Simulation summary

RPBE on rescaled r²SCAN geometries run on Cu2Al3 (#164), freestanding 0.78 nm thick membrane with (10-10) surface orientation, made, 7 atomic layers, both faces Al-terminated (remark: not checked against measurements) finished: energy per atom relative to the bulk crystal at 0 K (excess atoms referenced to Al metal) = 0.277 eV per atom, excess energy normalised by nominal surface area (T = 0 K, extra atoms referred to aluminum metal) = 1.15 J/m2
HISS run on substitutional Ga on an Al site near the amorphous Al2O3/amorphous In3GaZn2O8 interface, 2.3 Å into the amorphous Al2O3 from interface 2, at a site bonded to 4 O (remark: one site in one model; shallow levels aren't counted) finished: only stable charge state within the gap of amorphous In3GaZn2O8 = 0.00 e